DFT results

amorphous In-Zn oxide (In:Zn = 2:1), In atom (bonded to 6 O at 2.07 to 2.38 Å) (the lower in coupling of 2 such), defect-free, quenched sample 7
functional: HSE06 on r2SCAN geometries
remark: such values missed their lab check, which had only other elements; a learned potential made the glass
¹¹⁵In quadrupolar coupling constant C_Q: -246 MHz

amorphous In-Ga oxide (In:Ga = 2:1), In atom (bonded to 6 O; 3.64 Å from the defect) at an O vacancy with one H 2.6 Å away (charge -1; as H on metal; the missing O was bonded to 3 In and 1 Ga; the metals nearest to the vacant site are In at 1.7 Å, Ga at 2.2 Å, In at 2.2 Å, Ga at 2.5 Å and Ga at 3.5 Å)
functional: HSE06 on r2SCAN geometries
remark: such values missed their lab check, which had only other elements; a learned potential made the glass; metals trap two of the electrons, and in HSE06 such forms are almost never as stable as charge +1
¹¹⁵In quadrupolar coupling constant C_Q: -85 MHz

In-Ga-Zn oxide (amorphous, 5:1:6 metal atomic ratio), In atom (bonded to 5 O at 2.09 to 2.27 Å), melt-quench model no. 7, without defects
functional: HSE06 on r2SCAN geometries
remark: such values missed their lab check, which had only other elements; a learned potential made the glass
¹¹⁵In quadrupolar coupling constant C_Q: -181 MHz

In-Ga-Zn oxide (amorphous, 3:1:1 metal atomic ratio), In atom (bonded to 6 O; 3.28 Å from the defect) at an O vacancy holding two H (charge 0; as two H on metals; the missing O was bonded to 1 In and 2 Ga; nearest metals Ga at 2.0 Å, Ga at 2.2 Å, In at 2.7 Å, In at 3.4 Å and In at 3.6 Å)
functional: LAK on r2SCAN geometries
remark: such values missed their lab check, which had only other elements; a learned potential made the glass
¹¹⁵In quadrupolar coupling constant C_Q: 160 MHz

amorphous indium-zinc oxide (5:1 In:Zn), In atom (bonded to 5 O and 1 H; to 6 O without the defect; 1.94 Å from the defect) at interstitial H (charge -1; as H on metal; nearest metals In at 1.9 Å, In at 1.9 Å, In at 3.2 Å, In at 3.2 Å and In at 3.5 Å)
functional: LAK on r2SCAN geometries
remark: such values missed their lab check, which had only other elements; a learned potential made the glass; usually not the lowest form at this charge; includes a lasting rearrangement of the glass; the sign means little, as η is near 1
¹¹⁵In quadrupolar coupling constant C_Q: 244 MHz

low-density a-InGaZnO4 (ρ = 5.24 g/cm³), In atom (neighbours O at 2.00, 2.06, 2.07 and 2.14 Å; nearest metal Zn at 3.34 Å; 2.29 Å from the defect) at an O vacancy (charge +2; the missing O was bonded to 1 In, 1 Ga and 1 Zn; nearest metals Zn at 1.8 Å, In at 2.3 Å, Ga at 2.5 Å, Ga at 3.5 Å and In at 4.0 Å)
functional: LAK on r2SCAN geometries
remark: such values missed their lab check, which had only other elements; a learned potential made the glass; includes a lasting rearrangement of the glass; the sign means little, as η is near 1
¹¹⁵In quadrupolar coupling constant C_Q: -259 MHz
quadrupolar asymmetry: 0.95

amorphous indium-gallium oxide (3:1 In:Ga), In atom (bonded to 5 O; to 6 O without the defect; 2.59 Å from the defect) at an O vacancy holding one H (charge +1; as H on metal; the missing O was bonded to 4 In; nearest metals In at 2.2 Å, In at 2.4 Å, In at 2.6 Å, In at 2.7 Å and Ga at 2.9 Å)
functional: HSE06 on r2SCAN geometries
remark: such values missed their lab check, which had only other elements; a learned potential made the glass
¹¹⁵In quadrupolar coupling constant C_Q: 174 MHz

In-Ga-Zn oxide (amorphous, 2:1:3 metal atomic ratio), In atom (bonded to 6 O at 2.11 to 2.29 Å), melt-quench model no. 5, without defects
functional: HSE06 on r2SCAN geometries
remark: such values missed their lab check, which had only other elements; a learned potential made the glass
¹¹⁵In quadrupolar coupling constant C_Q: -180 MHz

In-Ga-Zn oxide (amorphous, 5:1:3 metal atomic ratio), In atom (bonded to 6 O at 2.11 to 2.49 Å), melt-quench model no. 5, without defects
functional: r²SCAN
remark: such values missed their lab check, which had only other elements; a learned potential made the glass
¹¹⁵In quadrupolar coupling constant C_Q: 323 MHz
quadrupolar asymmetry: 0.40

In-Ga-Zn oxide (amorphous, 4:1:1 metal atomic ratio), In atom (bonded to 6 O at 2.07 to 2.61 Å), melt-quench model no. 5, without defects
functional: r²SCAN
remark: such values missed their lab check, which had only other elements; a learned potential made the glass
¹¹⁵In quadrupolar coupling constant C_Q: -211 MHz
quadrupolar asymmetry: 0.65

amorphous In-Ga-Zn oxide (In:Ga:Zn = 3:2:1), In atom (bonded to 6 O; 2.77 Å from the defect) at an O vacancy with one H 2.0 Å away (charge -1; as H on metal; the missing O was bonded to 3 In and 1 Ga; the metals nearest to the vacant site are Ga at 1.8 Å, In at 1.8 Å, In at 2.2 Å, In at 2.4 Å and Ga at 3.8 Å)
functional: HSE06 on r2SCAN geometries
remark: such values missed their lab check, which had only other elements; a learned potential made the glass; it may ionize in a larger cell; metals trap two of the electrons, and in HSE06 such forms are almost never as stable as charge +1
¹¹⁵In quadrupolar coupling constant C_Q: 162 MHz

amorphous In2O3, In atom (neighbours O at 2.10, 2.19, 2.20 and 2.39 Å; H at 1.75 Å; nearest metal In at 3.41 Å; 1.75 Å from the defect) at an O vacancy with one H 2.8 Å away (charge -1; as H on metal; the missing O was bonded to 4 In; the metals nearest to the vacant site are In at 1.8 Å, In at 2.1 Å, In at 2.1 Å, In at 2.6 Å and In at 3.7 Å)
functional: LAK on r2SCAN geometries
remark: such values missed their lab check, which had only other elements; a learned potential made the glass; it may ionize in a larger cell; metals trap two of the electrons, and in HSE06 such forms are almost never as stable as charge +1; the sign means little, as η is near 1
¹¹⁵In quadrupolar coupling constant C_Q: -437 MHz
quadrupolar asymmetry: 0.91